Calculated properties

Calculations on Co substituting for Si at the Σ9 (221)[1-10] symmetric tilt grain boundary in fluorite CoSi2 (2.36 solute atoms per nm²) with LDA (remark: a lower, rearranged form isn't counted; the functionals differ on the solute's moment) yield a Co impurity moment of 0.00 μ_B. Calculations on Co occupying the Ni sublattice at the Σ9 (221)[1-10] symmetric tilt boundary of CsCl-structured NiAl (solute coverage of 4.06 nm⁻²) with r²SCAN (remark: a lower structure may exist; the solute's site lies off the boundary plane; the functionals differ on the solute's moment) yield a Co impurity moment of 0.55 μ_B.